First-principles data

formula, symmetry, functional, result
La4CuNiO8, C2/m, r2SCAN+U, maximum spin moment within an atomic sphere 1.58 Bohr magnetons
Cu2Ge(PO4)2(OH)2·4H2O, P21/c, r2SCAN+U, maximum spin moment within an atomic sphere 0.77 Bohr magnetons; energy change from the most favourable altermagnetic order to the most favourable competing order -0.2 meV per magnetic atom
Ta5MnRu4, P4/mmm, r2SCAN, maximum spin moment within an atomic sphere 0.13 Bohr magnetons
Cr2B3, Cmcm, r2SCAN, maximum spin moment within an atomic sphere 1.69 Bohr magnetons
PbFeF5, C2/c, r2SCAN+U, maximum spin moment within an atomic sphere 4.04 Bohr magnetons; avg. spin splitting (VBM − 1 eV to VBM) 0.091 eV; average spin splitting in the lowest 1 eV of unoccupied states 0.005 eV; energy change from the most favourable altermagnetic order to the most favourable competing order 0.4 meV per magnetic atom
AgBi2F8, C2/m, r2SCAN, maximum spin moment within an atomic sphere 0.56 Bohr magnetons
ThCr2Si2-type BaCo2As2, I4/mmm, r2SCAN, maximum spin moment within an atomic sphere 1.12 Bohr magnetons
VTeS, C2/m, r2SCAN+rVV10, maximum spin moment within an atomic sphere 1.33 Bohr magnetons